Within r2SCAN+D4, a neutral Se-on-Si antisite defect in orthorhombic silicon diselenide (36-atom host supercell) is found to have a calculated largest eigenvalue gap in the neighborhood of the Fermi level of 1.509 eV and a calculated HOMO-LUMO gap of 1.509 eV. Experiment gives undoped SiSe2 (phase not stated) a band gap of 2.4 eV.
Within DFT-PBEsol, In2AlGaS6 (R3) is found to have an average volume per atom of 19.6 Å³ per atom.
A neutral Si vacancy (site 3 of 3) in Ge3Si (Cm) (36-atom cell, Si-rich) was studied in DFT-PBE, where its E$_{f}$ equals 2.58 eV.
the orthorhombic PtSi$_{2}$Ti (100) surface (#31) (6.1 Å thick) was studied in optB88-vdW (remark: doubtful: it includes the strain energy of another functional's geometry), where its γ$_{surf}$ equals 1.19 J/m^2.
fcc nickel hydride was studied in DFT-PBEsol, where its enthalpy of formation equals -0.15 eV per atom. As measured, NiH (Fm-3m) has a formation enthalpy of -4.4 kJ/mol, or -0.0228 eV/atom.
tetragonal ordered Al$_{0.5}$In$_{0.5}$N (#115) was studied in PBE+D2, where its average volume per atom equals 13.0 Å³ per atom.
Within PBE+D3, rock-salt calcium selenide (#225) is found to have an enthalpy of formation of -2.09 eV per atom. As measured, it has a formation enthalpy of -88 kcal/mol (298 K).
The (10-10) surface of wurtzite GaAs (P63mc) (6.9 Å film) was studied in DFT-PBE, where its conduction band minimum below the vacuum level equals 3.69 eV. When GaAs (cubic, F-43m) is measured, the electron affinity is 4.07 eV.
Cd substituting for In in CuAu-ordered InGaP2 (P-4m2) (1 in 8) was studied in DFT-PBE (remark: doubtful), where its energy of substitution equals 0.90 eV.
Within DFT-PBEsol, the rhombohedral AsSbSiZn (11-20) surface (#160) (6.1 Å thick) is found to have an average nearest-neighbor distance ⟨d$_{NN}$⟩ of 2.415 Å, a film thickness (nucleus to nucleus) of 4.644 Å and a min. internuclear distance of 2.318 Å.
Pd2GeSi (P21) was studied in DFT-PBEsol, where its density of electronic states g(E) within roughly 0.2 eV on either side of the Fermi level equals 0.298 states/eV per atom.
The (110) surface of TiNbRu2 (Fm-3m) (4.4 Å film) was studied in DFT-PBEsol, where its γ$_{surf}$ equals 2.35 J/m^2.
Within DFT-PBE, a Sn-on-Bi substitution in tetragonal Bi$_{2}$BrLaO$_{4}$ (#123) (doped with 12.5% tin) (remark: doubtful) is found to have a total spin magnetic moment of the cell of 0.999 μ_B.
Within DFT (LDA), a N-on-O substitution (site 2 of 3) in thortveitite-type indium disilicate (doped with 14.3% nitrogen) is found to have a total spin magnetic moment of the cell of 1 μ_B and a maximum local spin moment of 0.445 μ_B.
the trigonal CNbTa (11-20) surface (#156) (4.7 Å thick) was studied in DFT-PBEsol, where its average nearest-neighbor distance ⟨d$_{NN}$⟩ equals 2.092 Å, its film thickness (nucleus to nucleus) equals 2.965 Å and its min. internuclear distance equals 2.063 Å.
Within PBE0@PBE, the tetragonal Si$_{2}$Sn (100) surface (#119) (hydrogen-terminated film, 6.1 Å thick) is found to have a conduction band minimum below the vacuum level of 2.95 eV.
Within DFT (LDA), the orthorhombic IrSiTi (010) surface (#62) (7.7 Å thick) is found to have a work function Φ of 4.60 eV.
trigonal Ge$_{6}$PbSi$_{5}$ (#156) was studied in DFT-r2SCAN, where its density of electronic states g(E) within roughly 0.4 eV on either side of the Fermi level equals 0.089 states/eV per atom.
The (10-10) surface of TaNb2C3 (P-3m1) (5.4 Å film) was studied in r2SCAN+rVV10, where its work function Φ equals 4.08 eV.
Within PW91, trigonal Al$_{2}$BIn$_{3}$N$_{6}$ (#157) is found to have an enthalpy of formation of -0.48 eV per atom.
Within DFT-PBE, the neutral O self-interstitial in stishovite (silica) (Si-rich environment, 24 atoms per supercell) is found to have an E$_{f}$ of 9.41 eV.
Within SevenNet-0 (machine-learned potential), rhombohedral Co$_{3}$NiPd$_{4}$ (#166) is found to have a shear modulus (VRH average) of 57.88 GPa, an aggregate Young's modulus Y (VRH) of 155.4 GPa, an elastic stiffness constant C$_{11}$ of 252.2 GPa, an elastic stiffness constant C$_{12}$ of 111.8 GPa, an elastic stiffness constant C$_{13}$ of 107.0 GPa and an elastic stiffness constant C$_{33}$ of 337.2 GPa.
Within PBE+U, a N-on-O substitution in double perovskite Ba$_{2}$MoO$_{6}$Zn (sublattice concentration 1/24) (remark: doubtful) is found to have a total spin magnetic moment of the cell of 1 μ_B.
Within DFT-PBE, the (100) surface of eta2-AlCu (C2/m) (4.0 Å film) is found to have an average nearest-neighbor distance ⟨d$_{NN}$⟩ of 2.442 Å, a film thickness (nucleus to nucleus) of 2.648 Å and a min. internuclear distance of 2.434 Å.